Simulation summary

Q: What does PBEsol ΔSCF on r²SCAN+rVV10 geometries give for a C atom (in C6H18N3Si; bonded to 3 H and N; 3.3 Å above the adsorbate-free surface's top heavy atom) of reacted SiH(NMe2)3 (split into C6H18N3Si (on Pd) and H (on Pd)) on bare Pd(111) surface (coverage 0.95 per nm²) (remark: its lab check passed, but had no case like this; other products may be lower)?
A: The binding energy of the C 1s photoemission line (zero at the Fermi level, calibrated using one measured line) is 285.14 eV.

Q: What does PBEsol on HSE06 geometries give for an N dangling bond (backed by two Ga and one Al) (charge -1; 1.0 Å into the Al0.25Ga0.75N from the interface at the N face (000-1) of Al0.25Ga0.75N; nearest its centre are N at 0.0 Å, Al at 1.8 Å and Ga at 1.8 Å) in a stack of SiO2/Al0.25Ga0.75N (polar faces) (remark: atoms' shifts narrowly missed their lab check; one small model of the interface)?
A: The defect-induced N 1s BE shift in the initial-state approximation (one atom, 0.0 Å from the defect center) is -2.18 eV, the defect-induced Al 2p BE shift in the initial-state approximation (one atom, 1.8 Å from the defect center) is -1.06 eV, the defect-induced Ga 2p core-level binding energy shift (initial-state approximation, mean of 2 atoms at 1.8 Å from the defect centre) is -0.98 eV, the defect-induced Ga 2p BE shift in the initial-state approximation (one atom, 2.9 Å from the defect center) is -0.56 eV, the defect-induced initial-state N 1s binding-energy shift for one atom 3.0 Å from the defect center (lower-valued of 2 site types at that distance) is -0.68 eV and the initial-state contribution to the defect-induced N 1s binding-energy shift ΔE_B of an individual atom 3.0 Å from the defect center (algebraically higher of 2 distinct shifts at that distance) is -0.62 eV.

Task: estimate the r²SCAN result for substitutional Fe on the Zn site at the Se-core 30° Shockley partial in zinc selenide (space group F-43m) (Burgers vector 1/6⟨112⟩, line along ⟨110⟩, glide plane (111), lowest core structure found, one defect per 16.0 Å of line) (remark: this method missed its lab check in Si).
Answer: dislocation binding energy for a Fermi level 0.59 eV above the valence band maximum, positive if attractive 0.65 eV and dislocation binding energy for a Fermi level 1.77 eV above the valence band maximum, positive if attractive 0.15 eV

Q: What does PBEsol ΔSCF on HSE06 geometries give for a Si atom (bonded to 2 O at 1.76 to 1.79 Å, 1 C at 1.81 Å and 1 Si at 2.31 Å; 2.6 Å from the defect's centre; 0.8 Å into the amorphous SiO2 from the interface) at Si on C's site (charge +2; 0.3 Å into the 4H-SiC from the interface) in a stack of SiO2-covered 4H-SiC(11-20) (remark: atoms' shifts narrowly missed their lab check; one small model of the interface; includes a wider rearrangement of the stack; atoms move off their sites; the frozen core made Si's shifts 12% too large in test molecules; includes this model's interface dipole)?
A: The final-state term of ΔBE(Si 2p) vs. avg. BE inside defect-free 4H-SiC is 0.32 eV.

Task: estimate the transition-state theory with Eckart tunneling on r²SCAN-D4//ωB97X-D3(BJ) result for the gas-phase ligand exchange Cu(dmap)2 + AlH(CH3)2 → CuH(dmap) + Al(dmap)(CH3)2 (dmap: 1-dimethylamino-2-propoxide) (remark: not checked against measurements; in ωB97M-V at 300 °C it's limited by collisions, so only an upper bound; overstated, as the saddle lies below the reactants; the pair may be trapped as a complex).
Answer: common logarithm of the high-pressure limiting rate coefficient in cm³ molecule⁻¹ s⁻¹ at 100 °C -9.5, common logarithm of the high-pressure limiting rate coefficient in cm³ molecule⁻¹ s⁻¹ at 200 °C -9.4, common logarithm of the high-pressure limiting rate coefficient in cm³ molecule⁻¹ s⁻¹ at 300 °C -9.4 and common logarithm of the high-pressure limiting rate coefficient in cm³ molecule⁻¹ s⁻¹ at 400 °C -9.4

Q: What does r²SCAN ΔSCF on r²SCAN+rVV10 geometries give for an N atom (in CH5GaN; bonded to 2 H and Ga; accepting an H bond from O) of the adsorbed product of the step O-GaMe2* + NH3 → O-GaMe(NH2)* + CH4 (earlier: GaMe3 binds at O-H and loses Me as CH4) on α-cristobalite SiO2(101) with 4.9 single silanols per nm² (coverage 0.61 per nm²) (remark: its lab check passed, but had no case like this; the product may have lower forms)?
A: The N 1s binding energy (referenced to the vacuum level of the adsorbate-free surface, calibrated to one measured line) is 404.46 eV.

Q: What does rev-vdW-DF2 give for the surface dissociation step CH3CH* + * → CH2CH* + H* on Al/Ru-terminated RuAl(110) (remark: not checked against measurements)?
A: The ΔE_rxn (species adsorbed separately) is -0.35 eV.

Task: estimate the r²SCAN+rVV10//rev-vdW-DF2 result for SiCl3N(C(CH3)(NCH(CH3)2))(CH(CH3)2)* → iPr-amd* + SiCl3* on Ni/Si-terminated NiSi(010) (axes b < a < c) (iPr-amd: N,N'-diisopropylacetamidinate) (remark: the same calculation in rev-vdW-DF2 missed its lab check; a lower, chelated state may have been missed; the path may rise further; only an estimate, as no saddle converged).
Answer: activation barrier relative to the adsorbed reactant 1.00 eV

Task: estimate the r²SCAN+rVV10 result for tetragonal (P42/nmc) Hf0.5Zr0.5O2:Zn with Zn at a cation-site fraction of 3.12% and compensating V_O at an O-site fraction of 1.56% (clamped to the polar phase's (111) plane at +2% biaxial strain, in its own lowest orientation, one quasi-random Zr16Hf15ZnO63 cell) (remark: the tetragonal cell is distorted, and is tetragonal only on average).
Answer: cell volume per cation 33.80 Å3 and average in-plane stress (positive = tensile, negative = compressive) 2.3 GPa

Task: estimate the r²SCAN on r²SCAN+rVV10 geometries result for a C atom (in C2H5Zn; bonded to 3 H and C) of the adsorbed product of the step O-H* + ZnEt2 → O-ZnEt* + C2H6 on hydroxylated (-111) surface of monoclinic HfO2 (2.3 terminal OH/nm², 2.3 bridging OH/nm², 2.3 H2O/nm²) (coverage 0.76 per nm²) (remark: the product may have lower forms).
Answer: Q_Bader of C (ground state) 0.02 e, final-state partial charge on C from Bader analysis, including the charge of the core hole -1.09 e and ΔN_Bader of the adsorbate (core-hole state minus ground state, overestimates charge transfer) 0.14

Q: What does r²SCAN-D4/SMD//B3LYP-D4 give for aqueous-phase scission of the titanium–oxygen bond in TiF3-OTi(OH)3 (a molecular model for TiO2) by H3PO4 (3 further explicit waters, etchant at 1 mol/L, an alternative to the lowest path found, a path on which the metal first binds the new group) (remark: this method missed its lab check; the metal has fewer neighbors than in many solids, so may react far more easily than its film; the metal may hold too few waters; ωB97M-V's barriers on metals are below measured ones; forms with a further bridge, which can be much lower, were left out)?
A: The ΔG‡ at 25 °C (maximum rise in G from the reactants or any prior minimum) is 57.0 kJ/mol.

Q: What does r²SCAN give for migration of the Fe interstitial in theta-alumina (space group C2/m) (path: the lowest for long-range travel along one line, charge +3) (remark: not checked against measurements)?
A: The migration energy barrier is 0.64 eV.

Q: What does r²SCAN ΔSCF on r²SCAN+rVV10 geometries give for a C atom (bonded to H and 2 C, and to C of the surface) of intact adsorbed aniline on non-passivated (11-20) surface of 4H-SiC (coverage 0.93 per nm²)?
A: The C 1s binding energy (referenced to the vacuum level of the adsorbate-free surface, calibrated to one measured line) is 290.71 eV, the C 1s binding energy shift relative to the substrate peak is 2.91 eV, the initial-state contribution to the C 1s core-level shift relative to the substrate peak is 2.25 eV and the final-state term of ΔE_B(C 1s) relative to the substrate peak is 0.66 eV.

Q: What does HSE06 on r²SCAN geometries give for an O atom (bonded to 3 In; 3.52 Å from the defect) at an O vacancy (charge +2; the missing O was bonded to 2 In and 1 Zn; nearest metals Zn at 2.3 Å, In at 2.3 Å, In at 2.5 Å, Zn at 3.0 Å and Zn at 3.1 Å) in amorphous InZnO_x (In/Zn = 5/1) (remark: such values missed their lab check; a learned potential made the glass)?
A: The oxygen-17 quadrupolar coupling C_Q is 5.29 MHz.

Task: estimate the r²SCAN result for Au incorporated on the Zn sublattice in zincite (zinc oxide) (net spin 1 μB at charge 0 and 0 μB at charge -1) (remark: such barriers missed their lab check, and real ones can be far lower).
Answer: classical electron-capture energy barrier from the crossing of the configuration-coordinate curves, initial charge 0 0.00 eV, Marcus barrier height for electron trapping at the defect with charge 0 0.00 eV and Marcus-theory energy barrier to hole capture, initial charge -1 0.01 eV

Q: What does HSE06 on r²SCAN+rVV10 geometries give for layered hexagonal (held flat) GaN with Be on 25% of the cation sites and Ge on 25% of the cation sites (stress-free, one quasi-random Ga24Be12Ge12N48 cell) (remark: not checked against measurements)?
A: The valence band offset relative to the wurtzite phase (anion-aligned) is 1.04 eV and the CBM relative to wurtzite CBM (aligned at the anions) is -0.26 eV.